Simulation summary

Within r2SCAN, ScNiZn (Cmcm) is found to have an αV/3 at 300 K (r2SCAN, full QHA) of 12.9 ppm/°C and a degree of cancellation of the positive thermal expansivity contribution by negative-γ phonon modes at T = 300 K (r2SCAN meta-GGA) of 0.00 %.

Within r2SCAN, Mn2Ge3O8 (C2/m) is found to have a ΔHf of -1.87 eV atom⁻¹.

A (10-1)-oriented surface of YAsO3 (P2_1/m) was studied in r2SCAN, where its γ_surf equals 0.36 J/m².

Within r2SCAN, V3AsTe3 (P6_3/m) is found to have a net spin moment of 0.00 μB/atom.